Computed values

Crystal & Space group & System & Method & Volume [Å³ per atom] \\
\hline
Ag$_2$H$_2$PCl & Amm2, no. 38 & pressurized to 3 GPa & PBE+D3(BJ) & 13.5 \\